DFT-r2SCAN run on ruthenium(IV) oxide in P4₂/mnm, Va(O) (q = 0) center, with pure oxygen as the reservoir for the removed atom (remark: not checked against measurements; run without spin, though r2SCAN would give the crystal moments) finished: formation enthalpy = 3.98 eV
PBE0-D3(BJ)/SMD//B3LYP-D4 run on aqueous cleavage of the Si-N bond of Si(NHSiH3)2F-NHSiH3 (a cluster model of silicon nitride) by H2O2 (keeping its O-O bond), 3 extra explicit H2O, [etchant] = 1 M, associative pathway (remark: this method missed its lab check; ωB97M-V's Si-N barriers are far below those from measured etch rates) finished: Gibbs free energy barrier at 25 °C (largest rise from the reactants or any preceding minimum) = 66.6 kJ mol⁻¹, base-10 logarithm of the per-bond Eyring rate in s⁻¹ at 25 °C and an etchant concentration of 1 mol L⁻¹ = 1.1
RPBE//rev-vdW-DF2 run on reaction Ir(cod)* → Ir(cyclo[CCH2CH2CHCHCH2CH2CH])* + H* on Ir(111), cod: 1,5-cyclooctadiene (remark: this method puts whole depositions too far uphill) finished: surface reaction energy ΔE, each adsorbate in its own cell = 0.31 eV
r2SCAN+rVV10 run on O on Se's site in free-standing monolayer InSe (remark: a lower bound, as the guest's own compounds aren't counted; not checked against measurements) finished: formation energy of the neutral defect under In-rich conditions, with μ_O referenced to O₂ gas = -2.27 eV, formation energy of the neutral defect under Se-rich conditions, with μ_O referenced to O₂ gas = -1.07 eV
rev-vdW-DF2 run on cyclo[CH2CH2CH2CHCH] adsorbed on Ni/Si-terminated NiSi(010) (axes b < a < c) finished: zero-point energy change on adsorption (ΔZPE) = 0.03 eV, sum of net atomic Bader charges over the adsorbate = -1.19 e, adsorption-induced work function shift Δφ for a surface area of 1.16 nm² per adsorbate = -0.51 eV, largest harmonic frequency of the adsorbed species = 2996 cm-1
PBE0-D3(BJ) run on gas-phase reaction Mo(NEt2)4 → MoH(NEt2)3 + EtN=CHMe (remark: not checked against measurements; a ground state's spin is unsure) finished: ΔH_rxn at 298 K = 151.3 kJ mol⁻¹, reaction entropy at a temperature of 298 K and a pressure of 1 bar = 238 J/(mol K)
rev-vdW-DF2 run on C₂H₅–MoSi₂(110) adsorption system (tetragonal substrate, molybdenum/silicon surface termination) finished: sum of net atomic Bader charges over the adsorbate = -0.63 e, adsorption-induced work function shift Δφ for a surface area of 1.25 nm² per adsorbate = -0.26 eV, largest harmonic frequency of the adsorbed species = 3008 cm-1
DFT-r2SCAN run on F on O's site in amorphous In-Ga oxide (In:Ga = 1:2), at an O site originally bonded to Ga at 1.89 Å, Ga at 2.10 Å, In at 2.21 Å, In at 2.24 Å (remark: a learned potential made the glass; not checked against measurements; one site in one model) finished: reaction energy ΔE for V_O (charge 0) + ½F₂ → filled site (charge +1) with E_F at the conduction band minimum (negative if favourable) = -5.13 eV, reaction energy ΔE for V_O (charge +2) + ½F₂ → filled site (charge +1) with E_F at the conduction band minimum (negative if favourable) = -4.29 eV
rev-vdW-DF2 run on the reaction CH2N* → HCN* + H* on Si-terminated NbSi2(10-12) (remark: this method missed its lab check; the surface itself rearranges) finished: intrinsic activation energy of the surface step, from the adsorbed reactant = 1.30 eV
DFT (LDA) run on wz-AlN with Si and compensating vacancies on 6.25% and 2.08% of the cation lattice sites, respectively, (0001) film, biaxial strain ε = +2%, one quasi-random cation arrangement in an Al₄₄Si₃N₄₈ cell (remark: not checked against measurements) finished: a lattice parameter = 3.142 angstrom, lattice constant c = 4.874 angstrom
CCSD(T)//PBE0-D3(BJ) run on gas-phase reaction MoOCl3 → MoCl3 + O (remark: not checked against measurements) finished: Δ_rH(298 K) = 586.4 kJ mol⁻¹
DLPNO-CCSD(T)/CBS//B3LYP-D4 plus ωB97M-V/SMD solvation run on aqueous cleavage of the Si-Si bond of SiH(NH2)2-SiH3 (a cluster model of silicon-rich nitride) by OH⁻, 3 extra explicit H2O, [etchant] = 1 M, associative pathway (remark: this method missed its lab check) finished: reactant-complex free energy at 25 °C, referenced to the free reactants = 35.4 kJ mol⁻¹, Gibbs free energy of the first transition state (Si-O bond formation) relative to the separated reactants at 25 °C = 48.8 kJ mol⁻¹, G(first intermediate, adduct) − G(separated reactants) at 25 °C = 19.8 kJ mol⁻¹, free energy of the second transition state (Si–Si bond breaking) with respect to the isolated reactants at 25 °C = 28.9 kJ mol⁻¹, ΔG(IM2) relative to isolated reactants (bond cleaved, new group on central atom, T = 25 °C) = -7.1 kJ mol⁻¹, ΔG‡ for H transfer via TS3 measured from the separated reactants at 25 °C = 2.3 kJ mol⁻¹
r2SCAN with a full core hole run on In-Zn-O in the amorphous phase (In:Zn at. ratio 1:1), O atom (of a hydroxyl; neighbours Zn at 2.06 Å (which has 4 O), In at 2.28 Å (6 O), In at 2.29 Å (6 O); H at 0.972 Å; 0.97 Å from the defect) at interstitial H (charge +1; as a hydroxyl; nearest metals Zn at 2.5 Å, In at 2.6 Å, In at 2.6 Å, Zn at 2.6 Å and Zn at 2.9 Å), 1 eV broadening, energies calibrated against the measured ZnO peak (remark: such values missed their lab check; a learned potential made the glass; includes a lasting rearrangement of the glass) finished: leading-edge position of the O K-edge XAS at σ_abs = 0.25 Mb = 533.55 eV, centre of gravity of the oxygen K-edge X-ray absorption spectrum over 528–548 eV = 539.16 eV, O K-edge XANES peak energy (peak 1 of 2) = 535.5 eV, O K-edge photoabsorption peak location (no. 2 of 2) = 538.9 eV
LAK run on D023-ZrGa₃, at the r2SCAN equilibrium geometry finished: ballistic conductance per unit area across the (001) plane = 0.291 ×10¹⁵ S/m², ballistic conductance per unit area across the (100) plane = 0.447 ×10¹⁵ S/m², ballistic conductance per unit area across the (110) plane = 0.451 ×10¹⁵ S/m², ballistic conductance per unit area across the (101) plane = 0.444 ×10¹⁵ S/m², ballistic conductance per unit area across the (111) plane = 0.448 ×10¹⁵ S/m²
transition-state theory on r2SCAN+rVV10 run on bare TiSi₂ (C54) (001), reaction Ru(tmm)(CO)3 → Ru(tmm)(CO)2* + CO* (Ru(tmm)(CO)3 = tricarbonyl(trimethylenemethane)ruthenium) at a full inhibitor layer of pyridine (bound by pyridine → C5H4N* + H*; 3.8 per nm²), 1.57 nm² periodic slab, gas held at 10 Pa (remark: not checked against measurements; from a constrained structure, not a true saddle; the slab has a lower form; the top may be a constrained point on the way into the layer; with estimated vibrations) finished: log10(net TOF / s⁻¹) at 150 °C, without competing reactions = -23.8, log10(net TOF / s⁻¹) at 250 °C, without competing reactions = -19.7, log10(net TOF / s⁻¹) at 350 °C, without competing reactions = -16.8
DFT-HSE06 run on HfO₂ (polar orthorhombic, No. 29) doped with In and Nb on 6.25% and 6.25% of the cation sites respectively, fully relaxed Hf₂₈In₂Nb₂O₆₄ supercell, one special quasi-random structure (remark: not checked against measurements) finished: Hill-averaged bulk modulus = 206 GPa, shear modulus (Voigt–Reuss–Hill average) = 112 GPa
ωB97M-V/SMD//B3LYP-D4 run on aqueous Sn(OH)₃-OSn(OH)₃ + OH⁻ reaction (Sn–O cleavage, SnO₂ cluster model), with 3 extra water molecules treated explicitly, 1 mol L⁻¹ etchant, via hydrolysis (remark: this method missed its lab check; includes the metal's uptake of water; the metal may hold too few waters; forms with a further bridge, which can be much lower, were left out) finished: electronic energy ΔE of the prereaction complex referenced to the free reactants = -225.1 kJ mol⁻¹, ΔE‡ for Sn–O cleavage relative to separated reactants = -185.1 kJ mol⁻¹, electronic energy of the post-reactive complex measured from the reactants at infinite separation = -190.1 kJ mol⁻¹
PW6B95-D3(BJ)//ωB97X-D3(BJ) run on gas-phase silylation Ni(CH2CHCH2)Cp + SiH4 → Ni(SiH3)Cp + CH3CHCH2 (remark: not checked against measurements; part of the path wasn't followed, so the barrier may be higher) finished: enthalpy barrier at 298 K with respect to the free reactants on the singlet potential energy surface = 84.8 kJ mol⁻¹
RPBE on r2SCAN geometries run on W in Im-3m, Co on W's site at the top of the slip by 1/2[1-11] on (110) (remark: not checked against measurements) finished: ΔE_seg (site adjacent to the fault plane, nearest position, negative = segregation favored) = -0.667 eV
transition-state theory on ωB97M-V//PBE0-D3(BJ) with Lindemann falloff run on the gas-phase reaction SiF(CH3)3 → Si(CH2)(CH3)2 + HF (remark: this method missed its lab check on main-group rates; the saddle lies below the separated products) finished: log10(k_uni/s⁻¹) at 300 °C, 100 Pa N₂ buffer gas = -17.1
r2SCAN+rVV10+SOC run on Zr on Mo's site in free-standing monolayer 2H-MoTe2 (remark: such values missed their lab check) finished: (-2/-1) defect level above the top of the valence band = 0.99 eV, (-2/-1) defect level below the bottom of the conduction band = 0.04 eV, Fermi-level position of the -1/-2 charge-state transition, with the vacuum level as zero = -3.95 eV
PBE0-D3(BJ)//ωB97X-D3(BJ) run on the gas-phase dissociative ionization e⁻ + CrCp2 → CrCp + Cp⁺ + 2 e⁻ (remark: not checked against measurements) finished: thermochemical threshold E_th(0 K) = 11.96 eV
r2SCAN+rVV10 run on slab model of the orthorhombic Pbcn Hf₀.₅Zr₀.₅O₂ (100) surface (free-standing, 6 cation layers), indexing cell: 4.9 × 5.7 × 5.2 Å, cation order: alternating Hf/Zr planes, H₂O coverage: 2 per 30 Å² cell on each face (remark: not checked against measurements; sensitive to the arrangement of H) finished: absolute electrostatic potential energy difference between the vacuum regions on either side of the slab = 0.00 eV, Δ(E_vac − E_VBM) relative to the bare film (bulk VBM, mean of the two faces) = -0.43 eV
HISS run on near-interface regular Ga–O bond, a-HfO₂ on a-InGaZnO₄, 1.4 Å into the amorphous InGaZnO4 from interface 1, total charge 0, reaction: among the atoms of Ga-O + H2, a step that breaks Ga-H, Ga-H and O-H and forms Ga-H, Ga-H and O-H (remark: one path at one site in one model; a more direct path may be much lower; not checked against measurements) finished: E_TS − E_IS = 0.92 eV, reverse activation energy = 1.34 eV